Simulation summary

Calculations on a regular Hf–O bond near the a-HfO2/monolayer WS2 interface (2.2 Å into the amorphous HfO2 from interface 1, total charge 0, reaction: Hf-O + HF → Hf-F + H-O) with HISS (remark: one path at one site in one model; the start was held apart, and is no minimum; not checked against measurements) yield an energy of the initial state with respect to the neutral site plus free HF of 0.49 eV.
Calculations on an unbroken Si-O bond near the HfSiO4-on-Si(001) interface (0.1 Å into the Si from interface 1, the upper (001) face of Si against HfSiO4, total charge 0, reaction: Si-O + HF → Si-F + H-O) with HSE (remark: one path at one site in one model; an end point may not be fully relaxed; not checked against measurements) yield an energy of the initial state with respect to the neutral site plus free HF of -0.18 eV and an energy of the final state with respect to the neutral site plus free HF of 1.38 eV.
With HISS, we obtain for an O vacancy near the interface of nitrided SiO2 on the polar faces of 4H-SiC (5.6 Å into the amorphous SiO2 from interface 1, the Si face, (0001), of 4H-SiC against nitrided SiO2, total charge 0, reaction: Si-Si + HF → Si-F + H-Si) (remark: one path at one site in one model; an end point may not be fully relaxed; may include a change elsewhere in the stack; not checked against measurements) an energy of the initial state with respect to the neutral site plus free HF of -0.23 eV and an energy of the final state with respect to the neutral site plus free HF of -3.02 eV.
With HSE, we obtain for an intact Ga–O bond close to the SiO2/polar-face GaN interface (0.0 Å into the GaN from interface 1, the Ga face, (0001), of GaN against SiO2, total charge 0, reaction: among the atoms of Ga-O + HF, a step that breaks Ga-O, Ga-F and O-H and forms Ga-F, Ga-O and O-H) (remark: one path at one site in one model; not checked against measurements) an energy of the initial state with respect to the neutral site plus free HF of -0.88 eV and an energy of the final state with respect to the neutral site plus free HF of -1.52 eV.
Calculations on a regular Si-Si bond near the interface of SiO2 on Si0.75Ge0.25(001) strained to Si (1.5 Å into the Si0.75Ge0.25 from interface 1, total charge 0, reaction: Si-Si + HF → Si-F + H-Si) with r²SCAN (remark: one path at one site in one model; not checked against measurements) yield an energy of the initial state with respect to the neutral site plus free HF of 1.35 eV, a TS energy referenced to the separated reactants, neutral site and gas-phase HF of 1.46 eV and an energy of the final state with respect to the neutral site plus free HF of -0.35 eV.